Computed values

When the Σ73 (11 -3 4)[11-2] symmetric tilt grain boundary in bcc Ta is calculated with DFT (r2SCAN) (remark: a lower structure may exist; may depend on the cell's size), the minimum Ta-Ta separation is 2.55 Å.